Computed values

crystal & symmetry & case & method & frequency of the lowest Γ-point optical mode (negative values denote imaginary frequencies) [cm^-1] \\
\hline
cubic Sn$_{2}$Y & Fd$\bar{3}$m, cubic & - & DFT-r2SCAN & -52.00 \\
orthorhombic GeO$_{8}$Si$_{3}$ & Cmmm, orthorhombic & under biaxial strain of -1.5% in the (010) plane & rigid-ion Morse (force field) & 139.8 \\
LiAlSbNbO6 & Pm & - & MACE-MPA-0+D3(BJ) (machine-learned potential) & -131.7 \\
InWO3 & Pm-3m & +1.5% uniaxial strain along [001], other dimensions held & PET-OMat-S (machine-learned potential) & 84.71 \\
trigonal BrI$_{2}$Rb$_{3}$ & P$\bar{3}$m1, trigonal & - & DFT-PBE & 35.32 \\
monoclinic C$_{2}$CrNb$_{3}$ & Cm, monoclinic & - & PET-OMat-S (machine-learned potential) & 153.1 \\
hexagonal LaNi$_{2}$Si$_{3}$ & P6/mmm, hexagonal & - & PET-OMat-S (machine-learned potential) & 117.1 \\
tetragonal hafnium oxide (HfO$_{2}$) & P4$_{2}$/nmc, tetragonal & - & PET-OMAD-S (machine-learned potential) & 89.75 \\
RbMg2AsSe & I-4m2 & -1.5% biaxial strain in the (001) plane & PET-OMAD-S+D3(BJ) (machine-learned potential) & 25.07 \\
monoclinic Ca$_{2}$MoO$_{8}$W & C2, monoclinic & - & PET-MAD-S 1.6+D3(BJ) (machine-learned potential) & 81.30 \\
4H-silicon carbide & - & uniaxial strain ∥ [0001]: -2.4% & revPBE & 193.4 \\
trigonal HgMgO$_{2}$ & P3m1, trigonal & - & PET-OMat-S (machine-learned potential) & 57.42 \\